Computed values

| formula | space group | case | method | largest lasting moment of a d shell in the paramagnet [μB] | largest instantaneous moment of a d shell [μB] |
|---|---|---|---|---|---|
| TiSiC2 | P6_3mc | - | PBEsol+DMFT | 0.000 | 1.459 |
| CaPdF6 | Fm-3m | +3% biaxial strain in the (111) plane | PBEsol+DMFT | 0.065 | 0.991 |